First-principles data

(0 1 0) Sc$_{2}$Te$_{3}$ surface (space group No. 11), 8.1 Å film; HSE06; VBM depth below vacuum 5.9 eV